First-principles data

Crystal  Theory  Remark  ΔH_rxn at 298 K [kJ/mol]
vapor-phase oxidative addition (OA) step RuCl2(CO)2 + CH3CH2I → Ru(C2H5)Cl2I(CO)2  CCSD(T)//ωB97X-D3(BJ)  the same calculation in ωB97M-V missed its lab check on transition metals' reaction enthalpies; a species has a lower, rearranged form  -33.1
PtF6 + SiCl4 → PtClF5 + SiCl3F (gas-phase ligand exchange)  r2SCAN-D4//ωB97X-D3(BJ)  not checked against measurements; strong spin-orbit coupling is left out  -125.0